{"compound": "rhombohedral ordered In0.75Ga0.25P0.25As0.75", "space_group": "R3m, #160", "method": "r2SCAN meta-GGA", "length of lattice vector a [Å]": 4.204, "c lattice constant [Å]": 41.40, "theoretical density [g/cc]": 5.266, "average nearest-neighbor distance ⟨dNN⟩ [Å]": 2.551}
{"compound": "rhombohedral B5PAs3Sb", "space_group": "R3m, #160", "method": "PET-OMat-S (machine-learned potential)", "heat of formation [eV/atom]": 0.06}
{"compound": "tetragonal Cs2AuCdI", "space_group": "P4/nmm, #129", "system": "at p = 4 GPa", "method": "HSEsol+SOC", "calculated band gap [eV]": 0.00}
{"compound": "tetragonal ordered BeSn0.5Si0.5As2", "space_group": "I-4, #82", "system": "ε_biax = +0.8% in the (110) plane", "method": "HISS", "remark": "without LO-TO splitting", "highest phonon wavenumber at q = 0 (without LO–TO splitting) [cm⁻¹]": 554}
{"compound": "rhombohedral Sr3Bi2Se6", "space_group": "R-3m, #166", "system": "-1% strain applied along the [1-100] axis", "method": "rVV10", "energy relative to the unstrained structure [meV/atom]": 0.538, "tension-positive uniaxial stress [GPa]": -0.561}
{"compound": "tetragonal GaBP2", "space_group": "P-4m2, #115", "system": "ε_biax = -1.2% in the (110) plane", "method": "DFT (PBEsol)", "lowest optical-branch frequency at the BZ center (negative for an imaginary mode) [cm⁻¹]": 159.9, "directionally averaged lattice thermal conductivity κL at room temperature [W/(m K)]": 82.83, "lattice thermal conductivity perpendicular to the c axis at room temperature [W/(m K)]": 92.10, "c-axis phonon thermal conductivity κph at room temperature [W/(m K)]": 64.28, "Tr(κL)/3 at room temperature with zero isotopic mass variance [W/(m K)]": 91.04}
{"compound": "monoclinic Ga3AlNSb3", "space_group": "Pm, #6", "method": "r2SCAN meta-GGA", "heat of formation [eV/atom]": -0.10}
{"compound": "Cu3Au-type HfIr3", "method": "r2SCAN+SOC", "calculated band gap [eV]": 0.00}